Calculated properties

a mean-field microkinetic model on rev-vdW-DF2 (worse than guessing on published processes) gives thermal ALD of W on W(110) using W(CO)6 and (CH3)2NNH2 (doses: 10 Pa for 2 s then 100 Pa for 10 s, with 5 s purges) (remark: this model missed its lab check; the model has no sink for the precursor's carbon, so any that stays limits growth; saturation is unsure, as dense layers rebuild the surface; no growth of W, with solid C favoured; that may be false, as this functional puts deposition too far uphill) a net W growth per cycle (100 °C) of 0.00 atoms/nm², a net W growth per cycle (200 °C) of 0.00 atoms/nm², a net W growth per cycle (300 °C) of 0.00 atoms/nm² and a net W growth per cycle (400 °C) of 0.00 atoms/nm².